Mg₃Zn₃W₂N₈ (magnesium zinc tungsten nitride) [Pm, #6], (001) biaxial strain, ε = +1.5% / SevenNet-l3i5 (machine-learned potential) / energy relative to the unstrained cell: 3.172 meV/atom / mean in-plane stress, positive in tension: 2.591 GPa
ScBN2 [R3] / LDA / calculated band gap: 0.5 eV